rhodium aluminide (RhAl) (Pm-3m) (in the RhIn lattice) was studied in vdW-DF-C09 (remark: doubtful), where its mean Fermi velocity ⟨vF⟩ equals 3.760 10⁵ m/s.
Si2 Ti1 Zr1 (P-6m2) was studied in r2SCAN (remark: doubtful), where its mean Fermi velocity ⟨vF⟩ equals 3.923 10⁵ m/s.
Within PBE, Eu1 S2 Zn1 (R-3m) is found to have a mean Fermi velocity ⟨vF⟩ of 1.370 10⁵ m/s and a largest local spin magnetic moment μ_spin of 6.594 μ_B.
Co1 Cu1 (Pmmn) was studied in PBE (remark: doubtful), where its mean Fermi velocity ⟨vF⟩ equals 3.063 10⁵ m/s.